{"formula": "Hf₃ScN", "sg": "Cmcm", "xc": "r2SCAN+SOC", "density of states within about 0.4 eV of the Fermi level [states/eV per atom]": 0.625}
{"formula": "Zr₂TiSb", "sg": "P4/mmm", "xc": "r2SCAN+D3(BJ)-ATM", "volume [Å³ per atom]": 20.3}